First-principles data

Within r²SCAN+rVV10, the ZrN/ZnO/ZrN stack in short circuit ((0001)-oriented wurtzite film, N-terminated (111) electrodes) (8 cation planes thick, rock-salt ZrN strained to fit the film, abrupt single-domain model, planes counted from the interface that the polarization points away from) (remark: not checked against measurements) is found to have a cation ⟨q_Bader⟩ in cation layer 1 of 1.30 e, a cation ⟨q_Bader⟩ in cation layer 2 of 1.27 e, a cation ⟨q_Bader⟩ in cation layer 3 of 1.27 e, a cation ⟨q_Bader⟩ in cation layer 4 of 1.27 e, a cation ⟨q_Bader⟩ in cation layer 5 of 1.27 e and a cation ⟨q_Bader⟩ in cation layer 6 of 1.27 e.

Within r²SCAN+rVV10, a shorted metal-ferroelectric-metal structure of Pca2_1 HfO2(111) with Ru(0001) as top and bottom electrodes (6 cation planes thick, hcp Ru strained to fit the film, abrupt single-domain model, polarization counted from cubic fluorite, polarized from bottom to top, with one O vacancy just above cation plane 4 from the bottom (by its place in the cubic fluorite), on a site that is threefold in the bulk, one per 45 Å², neutral cell, planes counted from the interface that the polarization points away from) (remark: not checked against measurements; the defect may be spread over several sites) is found to have a cation ⟨q_Bader⟩ in cation layer 1 of 2.54 e, a cation ⟨q_Bader⟩ in cation layer 2 of 2.65 e, a cation ⟨q_Bader⟩ in cation layer 3 of 2.67 e, a cation ⟨q_Bader⟩ in cation layer 4 of 2.65 e, a cation ⟨q_Bader⟩ in cation layer 5 of 2.65 e and a cation ⟨q_Bader⟩ in cation layer 6 of 2.46 e.